{"formula": "transition state of the gas-phase addition Nb((CH3)3CN)(N(CH3)2)3 + BCl3 → Nb(BCl2NC(CH3)3)(N(CH3)2)3Cl", "case": "singlet pathway, elementary step 1 of 2", "xc": "ωB97X-D3(BJ)", "B-Cl distance (bond that the reaction breaks) [Å]": 1.76, "B-Cl Mayer bond order (bond that the reaction breaks)": 1.19, "Nb-Cl distance (bond that the reaction forms) [Å]": 3.26, "Nb-Cl Mayer bond order (bond that the reaction forms)": 0.16, "B-N distance (bond that the reaction forms) [Å]": 2.65, "B-N Mayer bond order (bond that the reaction forms)": 0.11}
{"formula": "the transition state of the gas-phase protolysis BCl3 + (CH3)3CNH2 → BCl2NHC(CH3)3 + HCl", "case": "singlet path", "xc": "ωB97X-D3(BJ)", "B-Cl distance (breaking bond) [Å]": 2.75, "B-Cl Mayer bond order (breaking bond)": 0.29, "H-N distance (breaking bond) [Å]": 1.17, "H-N Mayer bond order (breaking bond)": 0.54, "B-N distance (forming bond) [Å]": 1.51, "B-N Mayer bond order (forming bond)": 1.03}